{"formula": "GaInAsSb", "sg": "P3m1", "case": "neutral As vacancy, 36-atom cell, from the pure elements", "xc": "PBE+D3(BJ)", "remark": "doubtful: it includes the strain energy of another functional's geometry", "formation energy [eV]": 1.58}
{"formula": "rock-salt zinc oxide", "sg": "Fm-3m", "case": "neutral O monovacancy, 32-atom cell, Zn-rich", "xc": "PET-OMat-S (machine-learned potential)", "formation energy [eV]": 1.45}
{"formula": "ordered Mg0.25Zn0.75O", "sg": "P3m1", "case": "neutral O monovacancy (site 1 of 4), 32-atom cell, from the pure elements", "xc": "PBEsol", "formation energy [eV]": 4.43}
{"formula": "3R-MoSe2", "sg": "R3m", "case": "neutral Mo interstitial, 36-atom cell, Se-rich", "xc": "SevenNet-l3i5 (machine-learned potential)", "remark": "doubtful: it includes the strain energy of another functional's geometry", "formation energy [eV]": 4.61}